Calculated properties

[PBEsol on r2SCAN geometries] molybdenum disilicide [I4/mmm, No. 139], γ-line for a rigid shift of 1/2[1-11] on the (110) plane, between atomic planes 2.26 Å apart (remark: not checked against measurements): unstable SFE with out-of-plane relaxation only = 2384 mJ/m²
[LDA on r2SCAN geometries] palladium monogermanide [Pnma, No. 62], [100](010) slip, between atomic planes 1.78 Å apart, axes b < a < c (remark: not checked against measurements): unstable SFE with out-of-plane relaxation only = 1416 mJ/m²
[PBEsol on r2SCAN geometries] zinc telluride [F-43m, No. 216], γ-line for a rigid shift of 1/2[1-10] on the (111) plane, in the shuffle set, with 2×10²⁰ free electrons per cm³ (remark: not checked against measurements): γ_usf, relaxed parallel as well as perpendicular to the slip plane = 581 mJ/m²
[DFT (r2SCAN)] aluminum antimonide [F-43m, No. 216], γ-line for a rigid shift of 1/6[11-2] on the (111) plane, in the glide set, under 3% tensile strain along the plane's normal, counting the work against that constant stress (remark: not checked against measurements): unstable SFE with out-of-plane relaxation only = 1047 mJ/m², fractional slip displacement at the energy maximum, relaxed only along the plane normal = 0.5, ideal shear strength (atoms relaxed only normal to the slip plane) = 13.74 GPa, generalized stacking fault energy (GSFE) at the end of the slip path, relaxed only normal to the fault plane = 24.3 mJ/m²
[RPBE on r2SCAN geometries] HfSi2 [Cmcm], slip by [100] on (010), between atomic planes 1.55 Å apart, axes c < a < b (remark: not checked against measurements): unstable SFE with out-of-plane relaxation only = 1683 mJ/m²
[DFT (r2SCAN)] cadmium [P6_3/mmc, No. 194], γ-line for a rigid shift of 1/3[2-1-10] on the (0001) plane (remark: not checked against measurements): unstable SFE with out-of-plane relaxation only = 141 mJ/m², fractional slip displacement at the energy maximum, relaxed only along the plane normal = 0.5, ideal shear strength (atoms relaxed only normal to the slip plane) = 1.53 GPa
[PBEsol on r2SCAN geometries] gallium nitride [P6_3mc, No. 186], γ-line for a rigid shift of 1/3[-12-10] on the (10-10) plane, between atomic planes 1.83 Å apart, under 2% compressive biaxial strain in the plane (remark: not checked against measurements): unstable SFE with out-of-plane relaxation only = 2192 mJ/m²
[RPBE on r2SCAN geometries] titanium carbide [Fm-3m, No. 225], γ-line for a rigid shift of 1/2[1-10] on the (110) plane, under 3% compressive strain along the plane's normal, counting the work against that constant stress (remark: not checked against measurements): unstable SFE with out-of-plane relaxation only = 2864 mJ/m²
[PBEsol on r2SCAN geometries] Cu3Ge [Pmmn], slip by [010] on (201), between atomic planes 1.47 Å apart, axes b < c < a (remark: not checked against measurements): unstable SFE with out-of-plane relaxation only = 1302 mJ/m²
[DFT (r2SCAN)] InN [P63mc], slip by 1/3[-12-10] on (10-10), between atomic planes 2.05 Å apart (remark: not checked against measurements): unstable SFE with out-of-plane relaxation only = 1496 mJ/m², fractional slip displacement at the energy maximum, relaxed only along the plane normal = 0.5, ideal shear strength (atoms relaxed only normal to the slip plane) = 13.88 GPa
[LDA on r2SCAN geometries] aluminum nitride [P6_3mc, No. 186], γ-line for a rigid shift of 1/3[-12-10] on the (10-10) plane, between atomic planes 1.79 Å apart, with 10×10²⁰ free electrons per cm³ (remark: not checked against measurements): unstable SFE with out-of-plane relaxation only = 2470 mJ/m²
[PBEsol on r2SCAN geometries] beryllium oxide [P6_3mc, No. 186], γ-line for a rigid shift of 1/3[-12-10] on the (10-10) plane, between atomic planes 1.55 Å apart, under 2% compressive biaxial strain in the plane (remark: not checked against measurements): γ_usf, relaxed parallel as well as perpendicular to the slip plane = 2416 mJ/m²
[DFT (r2SCAN)] gallium phosphide [P6_3mc, No. 186], γ-line for a rigid shift of 1/3[2-1-10] on the (0001) plane, in the shuffle set (remark: not checked against measurements): γ_usf, relaxed parallel as well as perpendicular to the slip plane = 1496 mJ/m², position of the unstable stacking fault as a fraction of the slip vector (normal and lateral relaxation) = 0.5
[RPBE on r2SCAN geometries] Os [P63/mmc], slip by 1/3[-12-10] on (10-10), under 2% tensile biaxial strain in the plane (remark: not checked against measurements; the true top may lie between two points): γ_usf, relaxed parallel as well as perpendicular to the slip plane = 1431 mJ/m²
[HSE06 on r2SCAN geometries] ZnO [P63mc], slip by 1/3[2-1-10] on (0001), in the shuffle set (remark: not checked against measurements): unstable SFE with out-of-plane relaxation only = 1226 mJ/m²
[PBEsol on r2SCAN geometries] tin [I4_1/amd, No. 141], [10-1](101) slip (remark: not checked against measurements): unstable SFE with out-of-plane relaxation only = 360 mJ/m²
[DFT (r2SCAN)] rhodium aluminide [Pm-3m, No. 221], [001](100) slip (remark: not checked against measurements): unstable SFE with out-of-plane relaxation only = 1704 mJ/m², fractional slip displacement at the energy maximum, relaxed only along the plane normal = 0.5, ideal shear strength (atoms relaxed only normal to the slip plane) = 21.16 GPa
[LDA on r2SCAN geometries] Ga2O3 [C2/m], slip by [010] on (001), between atomic planes 0.72 Å apart, axes b < c < a (remark: not checked against measurements): unstable SFE with out-of-plane relaxation only = 683 mJ/m²
[PBEsol on r2SCAN geometries] silicon [Fd-3m, No. 227], γ-line for a rigid shift of 1/2[1-10] on the (111) plane, in the shuffle set, under 2% tensile biaxial strain in the plane (remark: not checked against measurements): unstable SFE with out-of-plane relaxation only = 1521 mJ/m²
[DFT (r2SCAN)] cobalt disilicide [Fm-3m, No. 225], γ-line for a rigid shift of 1/2[1-10] on the (111) plane, between atomic planes 1.49 Å apart, under 2% compressive biaxial strain in the plane (remark: not checked against measurements): unstable SFE with out-of-plane relaxation only = 2251 mJ/m², fractional slip displacement at the energy maximum, relaxed only along the plane normal = 0.5, ideal shear strength (atoms relaxed only normal to the slip plane) = 18.62 GPa
[HSE06 on r2SCAN geometries] Ge [Fd-3m], slip by 1/2[1-10] on (111), in the shuffle set, under 3% compressive strain along the plane's normal, counting the work against that constant stress (remark: not checked against measurements): γ_usf, relaxed parallel as well as perpendicular to the slip plane = 1549 mJ/m²
[LDA on r2SCAN geometries] scandium trialuminide [Pm-3m, No. 221], γ-line for a rigid shift of 1/2[1-10] on the (111) plane, between atomic planes 2.29 Å apart, under 3% compressive strain along the plane's normal, counting the work against that constant stress (remark: not checked against measurements): γ_usf, relaxed parallel as well as perpendicular to the slip plane = 854 mJ/m²
[HSE06 on r2SCAN geometries] SiC [F-43m], slip by 1/6[11-2] on (111), in the glide set, with 10×10²⁰ free electrons per cm³ (remark: not checked against measurements): unstable SFE with out-of-plane relaxation only = 3140 mJ/m², generalized stacking fault energy (GSFE) at the end of the slip path, relaxed only normal to the fault plane = 70.0 mJ/m²
[PBEsol on r2SCAN geometries] aluminum [Fm-3m, No. 225], γ-line for a rigid shift of 1/6[11-2] on the (111) plane, under 3% compressive strain along the plane's normal, counting the work against that constant stress (remark: not checked against measurements): unstable SFE with out-of-plane relaxation only = 220 mJ/m², generalized stacking fault energy (GSFE) at the end of the slip path, relaxed only normal to the fault plane = 154 mJ/m²